Simulation summary

r2SCAN meta-GGA predicts that a Zn atom (bonded to 4 O; 3.67 Å from the defect) at interstitial H (charge -1; as H on metal; nearest metals Zn at 1.7 Å, Zn at 1.7 Å, Zn at 3.2 Å, Ga at 3.3 Å and Ga at 3.3 Å) in non-crystalline Ga-Zn oxide of metal composition Ga:Zn = 1:1 (remark: such values missed their lab check; a learned potential made the glass; usually not the lowest form at this charge; the sign means little, as η is near 1) has a C_Q (e²qQ/h) of ⁶⁷Zn of 18.3 MHz and an electric-field-gradient (EFG) asymmetry η of 0.97.
LAK on r²SCAN geometries predicts that a Zn atom (neighbours O at 1.94, 1.99 and 2.04 Å; H at 1.64 Å; nearest metal Zn at 2.70 Å; 1.64 Å from the defect) at an O vacancy with one H 2.1 Å away (charge -1; as H on metal; the missing O was bonded to 2 Ga and 1 Zn; the metals nearest to the vacant site are Ga at 1.4 Å, Ga at 1.4 Å, Zn at 2.1 Å, In at 3.1 Å and Zn at 3.1 Å) in amorphous mixed oxide of indium, gallium and zinc in the atomic proportions 1:1:2 (remark: such values missed their lab check; a learned potential made the glass; metals trap two of the electrons, and in HSE06 such forms are almost never as stable as charge +1) has a C_Q (e²qQ/h) of ⁶⁷Zn of -22.4 MHz and an electric-field-gradient (EFG) asymmetry η of 0.47.
LAK on r²SCAN geometries predicts that a Zn atom (bonded to 4 O at 1.96 to 1.99 Å) in non-crystalline Ga-Zn oxide of metal composition Ga:Zn = 1:5 (defect-free, quenched sample 3) (remark: such values missed their lab check; a learned potential made the glass) has a C_Q (e²qQ/h) of ⁶⁷Zn of 31.4 MHz.
LAK on r²SCAN geometries gives a Zn atom (bonded to 4 O; 3.79 Å from the defect) at an O vacancy with one H 2.8 Å away (charge -1; as H on metal; the missing O was bonded to 3 Ga; the metals nearest to the vacant site are Ga at 1.5 Å, Ga at 1.6 Å, Ga at 2.3 Å, Ga at 2.9 Å and Ga at 3.1 Å) in non-crystalline Ga-Zn oxide of metal composition Ga:Zn = 5:1 (remark: such values missed their lab check; a learned potential made the glass; metals trap two of the electrons) a C_Q (e²qQ/h) of ⁶⁷Zn of 13.4 MHz.
r2SCAN meta-GGA gives a Zn atom (bonded to 5 O; 3.90 Å from the defect) at an O vacancy holding two H (charge 0; as two H on metals; the missing O was bonded to 3 In and 1 Zn; nearest metals In at 2.0 Å, Zn at 2.3 Å, In at 2.5 Å, In at 2.5 Å and Zn at 2.6 Å) in amorphous mixed oxide of indium, gallium and zinc in the atomic proportions 2:1:3 (remark: such values missed their lab check; a learned potential made the glass) a C_Q (e²qQ/h) of ⁶⁷Zn of -6.9 MHz and an electric-field-gradient (EFG) asymmetry η of 0.46.
r²SCAN with semicore states gives a Zn atom (bonded to 4 O at 1.89 to 2.13 Å) in amorphous Ga-Zn oxide (Ga:Zn = 1:2) (defect-free, quenched sample 5) (remark: such values missed their lab check; a learned potential made the glass) a C_Q (e²qQ/h) of ⁶⁷Zn of -24.8 MHz.
LAK on r²SCAN geometries predicts that a Zn atom (bonded to 4 O at 1.93 to 2.08 Å) in non-crystalline In-Zn oxide of metal composition In:Zn = 1:5 (defect-free, quenched sample 6) (remark: such values missed their lab check; a learned potential made the glass) has a C_Q (e²qQ/h) of ⁶⁷Zn of 31.5 MHz.
LAK on r²SCAN geometries gives a Zn atom (bonded to 4 O at 1.92 to 2.04 Å) in amorphous InGaZnO₄ generated with a cooling rate of 3 K/ps (defect-free, quenched sample 6) (remark: such values missed their lab check; a learned potential made the glass) a C_Q (e²qQ/h) of ⁶⁷Zn of 17.2 MHz.
LAK on r²SCAN geometries predicts that a Zn atom (bonded to 5 O; 3.62 Å from the defect) at interstitial H (charge +1; as a hydroxyl; nearest metals Ga at 2.5 Å, Ga at 2.6 Å, Ga at 2.7 Å, Zn at 2.9 Å and Ga at 2.9 Å) in non-crystalline Ga-Zn oxide of metal composition Ga:Zn = 2:1 (remark: such values missed their lab check; a learned potential made the glass; includes a lasting rearrangement of the glass; the sign means little, as η is near 1) has a C_Q (e²qQ/h) of ⁶⁷Zn of -25.9 MHz.
r2SCAN meta-GGA predicts that a Zn atom (with a share of the trapped electrons; neighbours O at 1.98, 1.98 and 2.18 Å; nearest metal In at 2.58 Å; 1.77 Å from the defect) at an O vacancy (charge 0; the missing O was bonded to 3 In and 1 Zn; nearest metals Zn at 1.8 Å, In at 1.8 Å, In at 2.5 Å, In at 2.7 Å and Zn at 3.8 Å) in non-crystalline In-Zn oxide of metal composition In:Zn = 2:1 (remark: such values missed their lab check; a learned potential made the glass; the sign means little, as η is near 1) has a C_Q (e²qQ/h) of ⁶⁷Zn of 17.8 MHz and an electric-field-gradient (EFG) asymmetry η of 0.99.
HSE06 on r²SCAN geometries predicts that a Zn atom (bonded to 4 O; 3.76 Å from the defect) at an O vacancy (charge +2; the missing O was bonded to 2 In and 1 Ga; nearest metals Ga at 2.0 Å, In at 2.4 Å, In at 2.4 Å, Zn at 3.1 Å and Ga at 3.3 Å) in amorphous In-Ga-Zn oxide (In:Ga:Zn = 2:1:2) (remark: such values missed their lab check; a learned potential made the glass) has a C_Q (e²qQ/h) of ⁶⁷Zn of 25.6 MHz.
HSE06 on r²SCAN geometries predicts that a Zn atom (bonded to 4 O; 2.37 Å from the defect) at interstitial H (charge -1; as a hydroxyl; nearest metals Zn at 2.4 Å, In at 2.6 Å, Ga at 2.6 Å, In at 2.7 Å and In at 2.9 Å) in amorphous mixed oxide of indium, gallium and zinc in the atomic proportions 3:1:1 (remark: such values missed their lab check; a learned potential made the glass; metals trap two of the electrons, and in HSE06 such forms are almost never as stable as charge +1; includes a lasting rearrangement of the glass) has a C_Q (e²qQ/h) of ⁶⁷Zn of 33.1 MHz.
r2SCAN meta-GGA gives a Zn atom (bonded to 5 O; 3.36 Å from the defect) at interstitial H (charge +1; as a hydroxyl; nearest metals In at 2.5 Å, In at 2.6 Å, In at 2.6 Å, In at 2.7 Å and In at 3.2 Å) in amorphous mixed oxide of indium, gallium and zinc in the atomic proportions 10:1:1 (remark: such values missed their lab check; a learned potential made the glass) a C_Q (e²qQ/h) of ⁶⁷Zn of -16.3 MHz and an electric-field-gradient (EFG) asymmetry η of 0.34.
HSE06 on r²SCAN geometries predicts that a Zn atom (bonded to 4 O; 2.35 Å from the defect) at interstitial H (charge -1; as a hydroxyl; nearest metals Zn at 2.3 Å, Zn at 2.5 Å, Ga at 2.6 Å, Ga at 2.6 Å and Zn at 2.7 Å) in amorphous mixed oxide of indium, gallium and zinc in the atomic proportions 1:3:6 (remark: such values missed their lab check; a learned potential made the glass; it may ionize in a larger cell; metals trap two of the electrons, and in HSE06 such forms are almost never as stable as charge +1) has a C_Q (e²qQ/h) of ⁶⁷Zn of 26.8 MHz.
r2SCAN meta-GGA gives a Zn atom (bonded to 4 O; 2.80 Å from the defect) at an O vacancy (charge +2; the missing O was bonded to 2 In and 2 Zn; nearest metals Zn at 2.1 Å, Zn at 2.3 Å, In at 2.4 Å, In at 2.4 Å and Zn at 2.8 Å) in amorphous In-Zn oxide (In:Zn = 1:2) (remark: such values missed their lab check; a learned potential made the glass; includes a lasting rearrangement of the glass) a C_Q (e²qQ/h) of ⁶⁷Zn of 33.7 MHz and an electric-field-gradient (EFG) asymmetry η of 0.53.
r2SCAN meta-GGA gives a Zn atom (bonded to 4 O and 1 H; to 5 O without the defect; 1.72 Å from the defect) at an O vacancy holding two H (charge 0; as two H on metals; the missing O was bonded to 2 In, 1 Ga and 1 Zn; nearest metals Zn at 2.1 Å, Ga at 2.1 Å, In at 2.2 Å, In at 2.3 Å and In at 3.4 Å) in amorphous mixed oxide of indium, gallium and zinc in the atomic proportions 5:1:3 (remark: such values missed their lab check; a learned potential made the glass) a C_Q (e²qQ/h) of ⁶⁷Zn of 15.2 MHz and an electric-field-gradient (EFG) asymmetry η of 0.13.
LAK on r²SCAN geometries predicts that a Zn atom (bonded to 4 O; 3.25 Å from the defect) at an O vacancy (charge 0; the missing O was bonded to 3 In and 1 Ga; nearest metals In at 1.9 Å, In at 2.1 Å, In at 2.3 Å, Ga at 2.9 Å and Zn at 3.3 Å) in amorphous mixed oxide of indium, gallium and zinc in the atomic proportions 3:1:2 (remark: such values missed their lab check; a learned potential made the glass) has a C_Q (e²qQ/h) of ⁶⁷Zn of 8.8 MHz.
LAK on r²SCAN geometries gives a Zn atom (bonded to 4 O at 1.88 to 2.10 Å) in amorphous In-Ga-Zn oxide (In:Ga:Zn = 1:4:1) (defect-free, quenched sample 3) (remark: such values missed their lab check; a learned potential made the glass) a C_Q (e²qQ/h) of ⁶⁷Zn of 23.9 MHz.
LAK on r²SCAN geometries gives a Zn atom (bonded to 4 O; to 5 O without the defect; 2.57 Å from the defect) at an O vacancy (charge 0; the missing O was bonded to 2 In and 2 Zn; nearest metals In at 1.8 Å, In at 1.9 Å, Zn at 2.0 Å, Zn at 2.6 Å and Ga at 3.7 Å) in amorphous mixed oxide of indium, gallium and zinc in the atomic proportions 5:1:6 (remark: such values missed their lab check; a learned potential made the glass) a C_Q (e²qQ/h) of ⁶⁷Zn of 14.1 MHz.
LAK on r²SCAN geometries predicts that a Zn atom (bonded to 4 O; 3.23 Å from the defect) at an O vacancy with one H 2.6 Å away (charge -1; as H on metal; the missing O was bonded to 3 In; the metals nearest to the vacant site are In at 1.5 Å, In at 2.0 Å, In at 2.3 Å, Ga at 3.1 Å and Zn at 3.2 Å) in amorphous mixed oxide of indium, gallium and zinc in the atomic proportions 2:3:1 (remark: such values missed their lab check; a learned potential made the glass; metals trap two of the electrons, and in HSE06 such forms are almost never as stable as charge +1) has a C_Q (e²qQ/h) of ⁶⁷Zn of 27.1 MHz.
r2SCAN meta-GGA predicts that a Zn atom (bonded to 4 O; 3.38 Å from the defect) at interstitial H (charge +1; as a hydroxyl; nearest metals Ga at 2.3 Å, Ga at 2.4 Å, Zn at 2.5 Å, Zn at 2.9 Å and Ga at 3.1 Å) in amorphous mixed oxide of indium, gallium and zinc in the atomic proportions 1:3:2 (remark: such values missed their lab check; a learned potential made the glass; includes a lasting rearrangement of the glass) has a C_Q (e²qQ/h) of ⁶⁷Zn of -18.1 MHz and an electric-field-gradient (EFG) asymmetry η of 0.76.
r²SCAN with semicore states gives a Zn atom (bonded to 4 O at 1.97 to 2.00 Å) in non-crystalline In-Zn oxide of metal composition In:Zn = 1:3 (defect-free, quenched sample 6) (remark: such values missed their lab check; a learned potential made the glass) a C_Q (e²qQ/h) of ⁶⁷Zn of 14.7 MHz.
LAK on r²SCAN geometries gives a Zn atom (bonded to 4 O; 3.51 Å from the defect) at interstitial H (charge -1; as a hydroxyl; nearest metals Zn at 2.5 Å, In at 2.6 Å, Zn at 2.9 Å, In at 2.9 Å and Zn at 3.4 Å) in amorphous mixed oxide of indium, gallium and zinc in the atomic proportions 1:1:4 (remark: such values missed their lab check; a learned potential made the glass; metals trap two of the electrons, and in HSE06 such forms are almost never as stable as charge +1; includes a lasting rearrangement of the glass) a C_Q (e²qQ/h) of ⁶⁷Zn of 46.7 MHz.
LAK on r²SCAN geometries predicts that a Zn atom (bonded to 4 O at 1.88 to 2.14 Å) in amorphous In-Zn oxide (In:Zn = 1:1) (defect-free, quenched sample 5) (remark: such values missed their lab check; a learned potential made the glass) has a C_Q (e²qQ/h) of ⁶⁷Zn of 26.7 MHz.